Computed values

Within B2GP-PLYP-D3(BJ)//ωB97X-D3(BJ), the gas-phase dissociative ionization e⁻ + BaMe → Ba⁺ + CH3 + 2 e⁻ (remark: not checked against measurements) is found to have an E<sub>th</sub> (thermochemical, 0 K) of 6.87 eV.

Within HSE06 on r²SCAN geometries, an H atom (neighbours Zn at 1.77 Å (which has 5 O); nearest O at 2.33 and 2.33 Å; H at 2.25 Å) with the most spin in its sphere at an O vacancy holding two H (charge +1; as two H on metals; the missing O was bonded to 3 Ga and 1 Zn; nearest metals Ga at 1.8 Å, Ga at 2.0 Å, Ga at 2.4 Å, Zn at 2.5 Å and Ga at 3.5 Å) in amorphous phase of In-Ga-Zn-O with 1:4:1 cation stoichiometry (remark: a learned potential made the glass; the structure isn't a minimum in HSE06; this form is never the stable one in HSE06) is found to have a local s spin magnetization inside the PAW sphere of 0.293 electrons.